Crystal  Space group  Case  Functional  Average isomer shift relative to Ir metal [mm/s]
La2Ir4BiSb3  P-4m2  193Ir Mössbauer spectrum  DFT (r2SCAN)  -0.67
BaNiIr2  R3m  193Ir Mössbauer spectroscopy  DFT (r2SCAN)  1.98
Rh4Ir3Zn  C2/m  193Ir Mössbauer spectroscopy  DFT (r2SCAN)  0.50
Y3Ir2Cu  Pnma  193Ir Mössbauer spectroscopy  DFT (r2SCAN)  2.20
Ti5MoIr6  Immm  193Ir Mössbauer spectroscopy  DFT (r2SCAN)  1.20
Y16Mg3Ir4Al  R3m  193Ir Mössbauer spectroscopy  DFT (r2SCAN)  2.63
Zr2Ir4P3  P-62m  193Ir Mössbauer spectroscopy  DFT (r2SCAN)  -0.43
Mg2NiIr3Sn4  P-4m2  193Ir Mössbauer spectroscopy  DFT (r2SCAN)  -0.02
Sr6Ir5O15  R32  193Ir Mössbauer spectroscopy  DFT (r2SCAN)  -1.16
La2Ir3AgGa4  P-4m2  193Ir Mössbauer spectroscopy  DFT (r2SCAN)  0.76
FeIr5  Amm2  193Ir Mössbauer spectroscopy  DFT (r2SCAN)  0.15
Sr3Ir4Ga2  C2/m  193Ir Mössbauer spectroscopy  DFT (r2SCAN)  1.08
La2Ir4ZnGe3  P-4m2  193Ir Mössbauer spectroscopy  DFT (r2SCAN)  0.21
Sr2RhIr3Ge4  P-4m2  193Ir Mössbauer spectroscopy  DFT (r2SCAN)  0.44
V3Ir2Pt  Imma  193Ir Mössbauer spectrum  DFT (r2SCAN)  1.29
LaIr2Ge4  Pnma  193Ir Mössbauer spectroscopy  DFT (r2SCAN)  0.04
Mg5TaIr6  Immm  193Ir Mössbauer spectroscopy  DFT (r2SCAN)  0.07
Zr2Ir3Ga9  Cmcm  193Ir Mössbauer spectrum  DFT (r2SCAN)  -0.41
Ca2RhIr3Sn4  P-4m2  193Ir Mössbauer spectroscopy  DFT (r2SCAN)  0.07
TiIr5Ga4  P4/mmm  193Ir Mössbauer spectroscopy  DFT (r2SCAN)  -0.70
Mg5ZrIr6  Cmmm  193Ir Mössbauer spectroscopy  DFT (r2SCAN)  0.05
Ti5Ir6In  Cmmm  193Ir Mössbauer spectroscopy  DFT (r2SCAN)  0.91
MnNi2Ir6  P-1  193Ir Mössbauer spectroscopy  DFT (r2SCAN)  0.49
CoIr5  P-62m  193Ir Mössbauer spectroscopy  DFT (r2SCAN)  0.18